Calculated properties

| crystal | space group | case | theory | remark | formation energy E_f [eV] |
|---|---|---|---|---|---|
| Mg2HgZnTe4 | Pm | neutral Mg interstitial, 32-atom cell, from the pure elements | MS2 | doubtful: it includes the strain energy of another functional's geometry | -0.47 |